DFT results

With DFT-r2SCAN, we obtain for the recoil ejection of Al from the surface of bare α-Al2O3 (0001) slab (kicked atom Al, the highest in the slab, with 3 Al-O bonds to the surface, launched at 50° to the outward surface normal, azimuth random among open directions, cell area 1.37 nm², 0 K) a mean aluminum-oxygen bond length to the surface before the kick of 1.69 Å, a Bader charge on the kicked Al atom before the kick of 2.44 e and an average net atomic charge (Bader) per O atom bonded to it before the recoil is applied of -1.64 e.